First-principles data

N on Si's site with added H near the interface of nitrided SiO2 on 4H-SiC(11-20), depth 2.3 Å in 4H-SiC, interface 1 / DFT-r2SCAN (remark: one site in one model; shallow levels aren't counted; the passivant doesn't stay bonded at the defect; includes a wider rearrangement of the stack; its depth differs with its charge) / stable charge with the Fermi level at the VBM of 4H-SiC: 2 e / stable charge with the Fermi level at the CBM of 4H-SiC: 0.00 e